DFT results

With DFT-r2SCAN, we obtain for an O atom (bonded to 2 In and 1 Zn at 2.00 to 2.06 Å) in InGaZnO$_4$ in a low-density amorphous state at 4.75 g/cm³ (quenched, defect-free, sample ID 1) (remark: such values missed their lab check; a learned potential made the glass) a ¹⁷O quadrupolar coupling constant C_Q of 4.18 MHz and a quadrupolar asymmetry parameter η$_Q$ of 0.64. Calculations on an O atom (neighbours Ga at 1.83 Å (which has 4 O), Zn at 1.98 Å (4 O), In at 2.16 Å (5 O), In at 2.57 Å (5 O); 3.87 Å from the defect) at an O vacancy (charge +2; the missing O was bonded to 3 In and 1 Zn; nearest metals Zn at 1.9 Å, In at 2.3 Å, In at 2.4 Å, In at 2.6 Å and In at 3.4 Å) in amorphous In-Ga-Zn oxide (In:Ga:Zn = 3:1:2) (1 eV broadening, energy scale calibrated to ZnO's measured peak) with LAK with a full core hole on r2SCAN geometries (remark: such values missed their lab check; a learned potential made the glass; includes a lasting rearrangement of the glass) yield a leading-edge position of the O K-edge XAS at σ$_{abs}$ = 0.25 Mb of 531.86 eV, a centroid energy of the O K-edge absorption spectrum between 528 and 548 eV of 538.44 eV, an oxygen K-edge absorption peak energy (1st of 3 peaks) of 534.7 eV, an O K-edge NEXAFS peak energy (2nd peak out of 3) of 537.6 eV and an O K-edge absorption peak energy (3rd of 3 peaks) of 541.3 eV. With r2SCAN on r2SCAN+rVV10 geometries, we obtain for an N atom (in a molecule with no bond to the surface; bonded to H, C and Si; accepting an H bond from O, donating an H bond to O; one of 2 alike) of intact adsorbed SiH2(NHtBu)2 on SiO$_2$(101) (α-cristobalite, single SiOH: 4.9 nm⁻²) (surface concentration Γ = 0.61 nm⁻²) an initial-state Bader charge of N (no core hole) of -1.59 e, a net Bader charge of the core-ionized nitrogen atom, core-hole charge included of -1.37 e, a ΔN$_{Bader}$ of the adsorbate (core-hole state minus ground state, overestimates charge transfer) of 0.11 and a peak-to-peak variation of the initial-state nitrogen 1s shift among like atoms of 0.17 eV. With harmonic transition-state theory on RPBE//rev-vdW-DF2, we obtain for SiCl* → Cl* + Si* on Rh(211) a log₁₀ of the forward rate constant k$_f$ (s⁻¹) at 200 °C of 5.3, a log₁₀ of the forward rate constant k$_f$ (s⁻¹) at 300 °C of 6.6, a log₁₀ of the forward rate constant k$_f$ (s⁻¹) at 400 °C of 7.4 and a log10(k$_{rev}$/s⁻¹) at 300 °C, per site at unit coverages of 4.3. With DD-RSH-CAM, we obtain for the C$_{\mathrm{Se}}$ defect in zinc-blende ZnSe [F-43m] (remark: a further charge may be stable) a highest stable charge state of 0.00 e and a lowest stable net charge of -2 e. With ωB97M-V/SMD//B3LYP-D4, we obtain for the aqueous cleavage of the Si-O bond of SiF2-O in the ring SiF2O(SiH2O) (a cluster model of strained SiO2) by HF2⁻ (3 further explicit waters, etchant at 1 mol/L, associative path) (remark: this method missed its lab check) a free energy of the pre-reaction complex with respect to the isolated reactants at 25 °C of 24.6 kJ mol⁻¹, a Gibbs free energy of the first intermediate (adduct) relative to the separated reactants at 25 °C of -34.1 kJ mol⁻¹, a Gibbs free energy of TS2 (2 H transfers) relative to the separated reactants at 25 °C of -32.0 kJ mol⁻¹, a Gibbs energy ΔG of the 2nd intermediate (addition complex) relative to the infinitely separated reactants at 25 °C of -53.4 kJ mol⁻¹, a Gibbs energy of the third transition state relative to the separated reactants (Si-F forms, Si-O breaks and 4 H transfers, 25 °C) of -18.1 kJ/mol and a G$_{rel}$ of the product complex (25 °C, reference: infinitely separated reactants) of -145.6 kJ mol⁻¹. Calculations on the gas-phase dissociative electron attachment e⁻ + WHF4 → WF4⁻ + H with CCSD(T)//ωB97X-D3(BJ) (remark: not checked against measurements) yield a thermochemical threshold at 0 K of 0.21 eV. Calculations on the gas-phase dissociation RuMe → Ru + CH3 with ωB97M-V//ωB97X-D3(BJ) (remark: not checked against measurements; an atom's spin-orbit lowering may be too small) yield a 0 K bond dissociation energy of 2.35 eV. With DFT (LDA), we obtain for Gd-substituted GaN in the layered hexagonal phase, kept flat, with Gd at 4.17% cation-site occupancy (zero pressure, one Ga$_{46}$Gd$_2$N$_{48}$ SQS) (remark: not checked against measurements) a relative energy (wurtzite phase = 0) of 451.8 meV per formula unit. Calculations on imidazole adsorbed on bare β-Mo2N(001) (associative (non-dissociative) adsorption at 0.69 nm⁻²) with rev-vdW-DF2 (remark: the surface is metastable, as it has a lower form) yield a length of the shortest adsorbate-to-surface N-Mo bond of 2.14 Å. Calculations on dissociative electron capture by gaseous SnH$_3$Cl to give SnH$_2$Cl⁻ and atomic hydrogen with r2SCAN-D4//ωB97X-D3(BJ) (remark: not checked against measurements) yield a thermochemical threshold at 0 K of 0.54 eV. With LC-ωPBE-D3(BJ)/SMD//B3LYP-D4, we obtain for aqueous Ge–Ge bond scission in the Ge model cluster GeH$_2$(GeH$_3$)–GeH$_3$ by H$_3$PO$_4$ (3 additional explicit water molecules, 1 M etchant, direct pathway without adduct formation) (remark: this method missed its lab check; the change with temperature is unreliable; ωB97M-V's barriers for Ge and SiGe are far above those from measured etch rates) a log₁₀(k$_{TST}$/s⁻¹) per bond (80 °C, [etchant] = 1 M) of -15.5 and a log₁₀(k$_{TST}$/s⁻¹) per bond (160 °C, [etchant] = 1 M) of -12.1. With DFT-r2SCAN, we obtain for oxygen impurity at the CSL Σ5 (210)[001] symmetric tilt boundary in fcc iridium (energetically preferred interstitial position, 0.83 nm² of boundary area per solute atom) (remark: this method missed its lab check) an energy change on moving the solute from a substitutional site in bulk Ir to the segregation site of -1.36 eV. Calculations on the reaction Ti(CH3CH(CH3)O)3(CH3C(CH3)O)* → Ti(CH3CH(CH3)O)3* + CH3C(CH3)O* on Al-terminated γ-TiAl(110) with RPBE//rev-vdW-DF2 (remark: the barrier may be too low, as DFT didn't follow the whole path) yield an energy barrier for the surface reaction from the adsorbed initial state of 0.93 eV. Calculations on (0001)-oriented wurtzite ZnO between short-circuited oxygen-terminated RuO$_2$(101) electrodes (8 cation planes thick, rutile RuO2 strained to fit the film, abrupt single-domain model) with r2SCAN+rVV10 (remark: not checked against measurements; carriers spilled into the film in r2SCAN+rVV10, so barriers and fields reflect a pinned band edge, not the interface) yield a polarization along the film normal for the mid-film geometry at zero electric field, with respect to the layered hexagonal structure of 80.7 μC cm⁻² and a D-field in the middle of the film of 77.6 μC cm⁻². With LAK + Landauer transport, we obtain for Cu substituting for Co at the Σ11 (113)[1-10] symmetric tilt grain boundary in fluorite CoSi$_2$ (1.07 at/nm² of solute) (remark: the same calculation in r2SCAN missed its lab check on pure metals' clean boundaries; the solute hardly binds there; the solute's site lies off the boundary plane; may not be converged) an added area-specific resistance vs. the undoped boundary of -0.18 fΩ m², a specific resistance of 1.88 fΩ m², a mean electron reflectance of 59.9 % and a G/A (Landauer) of 0.3182 ×10¹⁵ S/m². With DFT-r2SCAN, we obtain for an O atom (bonded to 2 In and 1 Ga; to 3 In and 1 Ga without the defect; 3.48 Å from the defect) at an O vacancy (charge +2; the missing O was bonded to 2 In and 1 Ga; nearest metals In at 2.5 Å, In at 2.6 Å, Ga at 2.9 Å, Ga at 3.1 Å and In at 3.5 Å) in non-crystalline In-Ga oxide of metal composition In:Ga = 3:1 (remark: not checked against measurements; a learned potential made the glass; without the cell's charged background, about 0.2 eV higher per unit of positive charge; with the core hole its sign may differ) an O 1s binding energy shift in the initial-state approximation, relative to the O mean in the pristine film of -0.05 eV and an initial-state contribution to the O 1s binding energy shift, referenced to the same atom with no defect present of -0.01 eV. Calculations on Ti-substituted Hf$_{0.5}$Zr$_{0.5}$O$_2$ with the tetragonal P42/nmc structure and an Ti cation fraction of 37.5% (zero pressure, one Ti$_{12}$Hf$_{10}$Zr$_{10}$O$_{64}$ SQS) with DFT-r2SCAN (remark: the same calculation in r2SCAN+rVV10 missed its lab check; the tetragonal cell is distorted, and is tetragonal only on average) yield a mean static dielectric constant at fixed strain of 46.5, a smallest principal value of ε$_r$^S (static) of 21.1, a second-largest principal static permittivity at constant strain of 47.7 and a largest principal static ε$_r$ at constant strain of 70.7. Calculations on Al(CH$_3$)F* dissociation into AlF* and CH$_3$* on the Al/Ir-terminated IrAl(110) surface with harmonic transition-state theory on RPBE//rev-vdW-DF2 yield a log₁₀ of the forward rate constant k$_f$ (s⁻¹) at 200 °C of 3.4, a log₁₀ of the forward rate constant k$_f$ (s⁻¹) at 300 °C of 5.1, a log₁₀ of the forward rate constant k$_f$ (s⁻¹) at 400 °C of 6.2 and a log10(k$_{rev}$/s⁻¹) at 300 °C, per site at unit coverages of 5.5. With DFT-r2SCAN, we obtain for the 3C polytype of SiC (F-43m) with gallium substituting for 6.25% of the silicon at a dopant density of 3.0×10²¹ cm⁻³ (neutral dopants on a regular lattice, r2SCAN cell of the dopant-free crystal, SOC off) (remark: not checked against measurements) a hole–dopant scattering potential (rms matrix element × cell volume) for states 1.02 Å⁻¹ apart and 0.17 eV from the band edge of 55 eV Å³. With r2SCAN+rVV10, we obtain for 5-atom palladium cluster on the (100) surface of copper (remark: this method missed its lab check; reactions weren't searched for, so a lower one may exist) an energy of the surface-bond-breaking configuration relative to the lowest-energy intact configuration of -0.25 eV. With RPBE//rev-vdW-DF2, we obtain for the reaction Mo((CH3)3CN)2* + O* → Mo(CH3C(CH2)(CH3)N)((CH3)3CN)* + OH* on Mo(111) an activation energy E$_a$ (reference: reactants adsorbed separately) of 0.94 eV. With PBEsol on HSE06 geometries, we obtain for the mean line of the regular Si atoms inside the Si in a stack of SiO2 on Si(001) (model 3) (remark: one small model of the interface; the frozen core made Si's shifts 12% too large in test molecules) a standard deviation of the initial-state Si 2p core-level shift across atoms of 0.08 eV. Calculations on Mg and V co-doped wurtzite AlN (33.3% and 16.7% of cation sites, respectively) (zero pressure, one Al$_{24}$Mg$_{16}$V$_8$N$_{48}$ SQS) with DFT-PBEsol (remark: the same calculation in r2SCAN+rVV10 missed its lab check; the gap is narrow, which makes responses unsure) yield an ε$_∞$,⊥ of 6.50 and an ε$_∞$,∥ of 7.11.